First-principles data

Calculations on Dy-substituted rutile TiO2 (16-f.u. supercell, 2 Dy_Ti, 1 oxygen vacancy) (lowest-energy configuration found, relaxed to zero stress, space group P1, parent rutile axes with a ≤ b) with GGA-PBEsol (remark: not checked against measurements; the rutile cell is partly reconstructed; the rutile cell can't hold a distortion that may lower it; the cell is polar, so this may be a frozen ferroelectric's response; undoped rutile TiO2 comes out much too soft; includes local shifts around the defects) yield an ionic dipole moment per unit volume from formal charges of 13.1 μC/cm².
Calculations on Sr-site-substituted SrTiO3 in the perovskite structure (4 Ca per 8 f.u.) (single quasirandom Pm structure, (001) thin film at a biaxial misfit strain of +3%, pseudocubic lattice parameters a ≤ b) with GGA-PBEsol (remark: not checked against measurements; the perovskite cell's tilts and polarity may come from its cation order; for one orientation of the dopants; the cell is polar, so this may be a frozen ferroelectric's response; omits the quantum motion that keeps real SrTiO3 non-polar; includes local shifts around the defects) yield an ionic dipole moment per unit volume from formal charges of 42.0 μC/cm².
Calculations on perovskite SrTiO3 ((001) film at -0.5% biaxial strain, space group I4/mcm, pseudocubic axes a ≤ b) with LDA (remark: not checked against measurements; functionals disagree on whether it's polar; omits the quantum motion that keeps real SrTiO3 non-polar) yield an ionic dipole moment per unit volume from formal charges of 0.0 μC/cm².
With r²SCAN+rVV10, we obtain for rutile TiO2 with 1 In_Ti and 1 Li_i per 8-f.u. cell (lowest-energy configuration found, relaxed to zero stress, space group P1, parent rutile axes with a ≤ b) (remark: not checked against measurements; functionals disagree on how polar it is; the cell is polar, so this may be a frozen ferroelectric's response; undoped rutile TiO2 comes out much too soft; includes local shifts around the defects) an ionic dipole moment per unit volume from formal charges of 7.0 μC/cm².
Calculations on rutile-phase TiO2 with 1 substitutional Ge on the Ti sublattice per 8-formula-unit supercell (fully strained epitaxial (110) film on RuO2, monoclinic Cm phase, ideal rutile axes, a ≤ b) with LDA (remark: not checked against measurements; for one orientation of the dopants; the cell is polar, so this may be a frozen ferroelectric's response; undoped rutile TiO2 comes out much too soft; includes local shifts around the defects) yield an ionic dipole moment per unit volume from formal charges of 7.4 μC/cm².
With LDA, we obtain for SrTiO3 (perovskite, 4 f.u.) with 1 Bi-for-Sr and 1 Na-for-Sr substitutions (min-energy config. found, stress = 0, SG Pm, axes a_pc ≤ b_pc ≤ c_pc) (remark: not checked against measurements; the cell is polar, so this may be a frozen ferroelectric's response; omits the quantum motion that keeps real SrTiO3 non-polar; includes local shifts around the defects) an ionic dipole moment per unit volume from formal charges of 31.9 μC/cm².
With GGA-PBEsol, we obtain for a (001) superlattice of perovskite SrTiO3 and SrHfO3 (1 and 1 cation planes in turn, stress-free, space group Pc, pseudocubic axes a ≤ b) (remark: not checked against measurements; the cell is polar, so this may be a frozen ferroelectric's response; its symmetry isn't settled; omits the quantum motion that keeps real SrTiO3 non-polar) an ionic dipole moment per unit volume from formal charges of 14.9 μC/cm².
Calculations on a (111) SrTiO3/BaTiO3 perovskite SL (alternating 1 and 1 cation layers, zero stress, space group R3m, pseudocubic axes with a ≤ b ≤ c) with GGA-PBEsol (remark: not checked against measurements; the cell is polar, so this may be a frozen ferroelectric's response; omits the quantum motion that keeps real SrTiO3 non-polar) yield an ionic dipole moment per unit volume from formal charges of 19.3 μC/cm².
With r²SCAN+rVV10, we obtain for perovskite SrTiO3 with 2 Y for Ti and 1 O vacancy in 8 formula units (lowest arrangement found, stress-free, space group P1, pseudocubic axes a ≤ b ≤ c) (remark: not checked against measurements; the cell is polar, so this may be a frozen ferroelectric's response; omits the quantum motion that keeps real SrTiO3 non-polar; includes local shifts around the defects) an ionic dipole moment per unit volume from formal charges of 13.8 μC/cm².
Calculations on anatase-phase TiO2 with 1 Gd substituted for Ti and 1 H inserted interstitially in a cell of 8 formula units (space group P1, fully optimized lattice, most stable atomic arrangement found, axes referred to ideal anatase with a ≤ b) with LDA (remark: not checked against measurements; the cell is polar, so this may be a frozen ferroelectric's response; includes local shifts around the defects) yield an ionic dipole moment per unit volume from formal charges of 6.3 μC/cm².
With r²SCAN+rVV10, we obtain for CaTiO3 in its perovskite form ((111) film at 0% biaxial strain, space group Pnma, pseudocubic axes a ≤ b ≤ c) (remark: not checked against measurements; functionals disagree on whether it's polar; its symmetry isn't settled) an ionic dipole moment per unit volume from formal charges of 0.0 μC/cm².
Calculations on perovskite BaTiO3 with 6 Hf for Ti in 8 formula units (one quasi-random cell, stress-free, space group P4mm, pseudocubic axes a ≤ b ≤ c) with r²SCAN+rVV10 (remark: not checked against measurements; the cell is polar, so this may be a frozen ferroelectric's response; includes local shifts around the defects) yield an ionic dipole moment per unit volume from formal charges of 7.2 μC/cm².
With r²SCAN+rVV10, we obtain for rutile TiO2 with 2 Al for Ti and 1 O vacancy in 16 formula units (lowest arrangement found, (101) film clamped to the lattice of IrO2, space group Cm, the ideal rutile cell's axes) (remark: not checked against measurements; the rutile cell can't hold a distortion that may lower it; functionals give different space groups; for one orientation of the dopants; the cell is polar, so this may be a frozen ferroelectric's response; undoped rutile TiO2 comes out much too soft; includes local shifts around the defects) an ionic dipole moment per unit volume from formal charges of 7.8 μC/cm².
Calculations on perovskite-type SrTiO3 with 1 Ca on the Ti sublattice and 1 vacancy on the O sublattice per 8 formula units (zero-stress geometry in P1, lowest-energy atomic arrangement found, axes chosen so that a_pc ≤ b_pc ≤ c_pc) with r²SCAN+rVV10 (remark: not checked against measurements; the cell is polar, so this may be a frozen ferroelectric's response; omits the quantum motion that keeps real SrTiO3 non-polar; includes local shifts around the defects) yield an ionic dipole moment per unit volume from formal charges of 11.9 μC/cm².
With r²SCAN+rVV10, we obtain for a perovskite (BaTiO3)_8 cell with 2 H inserted interstitially and 1 of the Ba sites left empty (zero-stress geometry in P1, lowest-energy atomic arrangement found, axes chosen so that a_pc ≤ b_pc ≤ c_pc) (remark: not checked against measurements; the cell is polar, so this may be a frozen ferroelectric's response; includes local shifts around the defects) an ionic dipole moment per unit volume from formal charges of 18.1 μC/cm².
With LDA, we obtain for rutile TiO2 codoped with 2 Sc_Ti and 2 F_O per 8 f.u. (lowest-energy configuration found, relaxed to zero stress, space group P1, parent rutile axes with a ≤ b) (remark: not checked against measurements; the cell is polar, so this may be a frozen ferroelectric's response; undoped rutile TiO2 comes out much too soft; includes local shifts around the defects) an ionic dipole moment per unit volume from formal charges of 15.6 μC/cm².